Hf(CN2)2 (space group Pbcn), Ga on Hf's site by r²SCAN, against HSE06's band edges => defect's acceptor level, above the valence-band top 0.88 eV, defect's deepest level, from the nearer band edge 0.88 eV, peak of the defect's emission 2.17 eV, defect's classical barrier to capture 1.44 eV
MgPt2Al (space group P4/mmm), (103) surface by r²SCAN => surface energy 1.4 J/m²
LiSbBr4 (space group P2/m) by r²SCAN+rVV10 => volume 29 Å³ per atom
bismuth aluminum vanadium oxide (BiAl7V24O72) (space group P-1, No. 2) by HSE => calculated band gap 3.4 eV
1T-TaTe2 (space group P-3m1, No. 164) by r²SCAN+D4 (remark: with spin-orbit coupling) => energy above competing phases 41 meV/atom
cobalt thorium telluride (CoTh3Te2) (space group C2/m, No. 12), (021) surface, without spin polarization by r²SCAN => surface energy 0.9 J/m²
chalcopyrite ZnSnP2 (space group I-42d) by HSE06+D3 => calculated least direct gap 1.91 eV, calculated band gap with spin-orbit coupling 1.87 eV, density 4.67 g/cm³, energy above competing phases -35 meV/atom; vs measured: band gap = 1.66 eV (298 K, direct), band gap = 1.45 eV (chalcopyrite, 300 K, direct, undoped), density = 4.52 g/cm³ (chalcopyrite, 298 K, X-ray)
ScInSe3 (space group Cmc21) by HSE => calculated band gap 1.5 eV